Crystal & Space group & Functional & r2SCAN electronic dielectric constant \\
\hline
Rb2LaClF4 & P4/mmm & r²SCAN & 2.34 \\
NaSiBO4 & I-4, #82 & r²SCAN & 2.46 \\
Ca3Ga2P4 & Pnnm, #58 & r²SCAN & 8.83 \\
chalcopyrite LiInTe2 & I-42d & r²SCAN & 6.38 \\